First-principles data

r2SCAN ΔSCF gives the nitrogen–phosphorus complex (N_O–P_Si) in alpha-quartz SiO2 (P3_221, trigonal) (charge 0, atom: N with 1 P at 1.52 Å and 1 Si at 1.65 Å, part of the defect) (remark: such values missed their lab check) a N 1s XPS chemical shift vs. N on the O site (q = -1) of 2.52 eV, an initial-state term of ΔE_B(N 1s) (reference: N on the O site, defect charge -1) of 2.32 eV and a N 1s XPS shift due to final-state effects (referenced to nitrogen substituting for oxygen in the -1 charge state) of 0.20 eV.

HSE06 ΔSCF on r2SCAN geometries predicts that silicon-site boron in beta-Si3N4 (charge -1, atom: N with 1 B at 1.62 Å and 2 Si at 1.72 Å, 1.6 Å from the defect) (remark: such values missed their lab check) has a N 1s BE shift referenced to the same crystallographic site in the pristine host of -1.03 eV and a ΔE_B(N 1s) relative to the perfect-crystal N site average of -0.93 eV.